Li₃Co₃(PO₄)₄ [P1] by r2SCAN+U => DOS effective mass md* of the conduction band 9.0 m0, CB effective density of states at 300 K 6.8e+20 cm^-3, energy offset of the next same-spin conduction band 0.27 eV, E_CBM(opposite spin) − E_CBM 0.38 eV, hole effective mass mh* 14 m0, effective hole mass for density of states calculations 7.0 m0